compound, case, theory, remark, result
*BH2N(C(CH3)(NCH(CH3)2))(CH(CH3)2) → *BHN(C(CH3)(NCH(CH3)2))(CH(CH3)2) + *H step on copper (111), -, harmonic transition-state theory on RPBE//rev-vdW-DF2, -, "log10(k_rev/s⁻¹) at 300 °C, per site at unit coverages 10.1; log10 of the fraction of gas-phase collisions with the surface that lead to reaction at 300 °C -19.6"
"fluorinated α-Al2O3(0001), with 10.2 F per nm²", "reaction Al* + 3 F* + 3 HCOOH(g) → Al vacancy + Al(HCOO)3(g) + 3 HF(g) at a top Al atom (originally bonded to 3 F and 3 O), in a rebuilt form of the surface, 1.37 nm² cell", rev-vdW-DF2//r2SCAN+rVV10, "r2SCAN+rVV10 missed its lab check on which materials etch; the starting site has a lower form; the surface has many rebuilt forms, and lower ones may exist", overall energy of reaction per atom etched 4.04 eV
"one iridium atom on an unsupported, defect-free monolayer of 1T-HfSe2", -, RPBE on r2SCAN+rVV10 geometries, not checked against measurements, penetration barrier through the sheet from the landing site 1.17 eV
amorphous In-Zn-O with In:Zn = 1:5, "O atom (bonded to 1 In and 3 Zn; 2.59 Å from the defect) at an O vacancy holding two H (charge 0; as two H on metals; the missing O was bonded to 1 In and 3 Zn; nearest metals Zn at 2.0 Å, Zn at 2.1 Å, In at 2.4 Å, Zn at 2.6 Å and Zn at 2.6 Å)", r2SCAN, "such values missed their lab check; a learned potential made the glass; the sign means little, as η is near 1", NQCC C_Q for ¹⁷O -2.51 MHz; quadrupolar asymmetry 0.97